[r²SCAN+rVV10] SiH2(NMe2)2 adsorbed on bare Rh(111), intact molecule, surface coverage 1.01 nm^-2 (remark: this method missed its lab check; at best metastable, as a reacted form is lower in r2SCAN+rVV10): electronic adsorption energy ΔE_ads, exothermic negative = -1.27 eV
[HSE06-D3(BJ)//r²SCAN+rVV10] otherwise H-covered 4H-SiC(000-1) with bilayer steps, reaction SiH2Cl* + H* → SiH2* + HCl(g) (elimination from an adsorbed fragment; the group's Cl leaves with the other site's H, and its Si atom bonds to that site) at two neighbouring atoms of a step's edge (Si-SiH2Cl and Si-H), 2.62 nm² cell (remark: not checked against measurements): E_act = 2.61 eV, Eb,rev referenced to the adsorbed products = 0.52 eV
[harmonic transition-state theory on rev-vdW-DF2] reaction Ti(C2H5)F3* + H* → TiF3* + C2H6* on Al-terminated γ-TiAl(110) (remark: this method missed its lab check on barriers; a much lower path may exist): common logarithm of the rate constant of the forward reaction in s⁻¹ per site, at 200 °C and unit coverages = 0.9, common logarithm of the rate constant of the forward reaction in s⁻¹ per site, at 300 °C and unit coverages = 3.2, common logarithm of the rate constant of the forward reaction in s⁻¹ per site, at 400 °C and unit coverages = 4.8, common logarithm of the rate constant of the back reaction in s⁻¹ per site, at 300 °C and unit coverages = 5.4
[HSE06 hybrid DFT] oxygen-vacancy–nitrogen complex near the interface of an amorphous HfO2 film on amorphous In2O3, in the amorphous In2O3, 1.3 Å away from interface 1 (remark: one site in one model; a nearby site is lower; a lower state of another sort isn't counted; a lower structure may be missing; includes a wider rearrangement of the stack; an unsure charge correction; not checked against measurements): E_reaction (passivation, N2 reservoir) at EF = E_midgap of amorphous In2O3, negative for exothermic = -0.39 eV, passivation reaction energy with NH3 as source and 3/2 H2 as by-product, EF at mid-gap of amorphous In2O3 (negative if exothermic) = 0.72 eV